First-principles data

hydroxylated α-Al2O3(0001) surface (15.3 bridging OH nm⁻²), reaction O-H* + Hf(NEt2)4 → O-Hf(NEt2)3* + HNEt2 (first ligand exchange), 1.37 nm² surface cell by r2SCAN+rVV10 (remark: this method missed its lab check on barriers; a higher saddle may lie on the way) -> Ea (relative to the adsorbed state) 0.71 eV, ΔETS with reactants at infinite separation as reference -0.51 eV, reverse barrier from the adsorbed products 0.01 eV
diffusion of the Sc self-interstitial along the coincidence interface of Al3Sc(111) with N-terminated WC-type TaN(0001), matched at 1:4 surface cells, rotated by 0°, TaN strained by -1.6% and -1.6% by PBEsol (remark: the same calculation in r2SCAN missed its lab check; an idealized interface; the defect's lowest form includes an antisite, and might come apart; a path might leave an antisite behind; the defect probably lies lower away from the interface) -> migration barrier along [10-1] 2.62 eV, migration barrier along [-12-1] 2.62 eV, lowest-direction migration energy relative to bulk 1.80 eV, migration barrier in the easiest direction minus the bulk's, plus the segregation energy -0.14 eV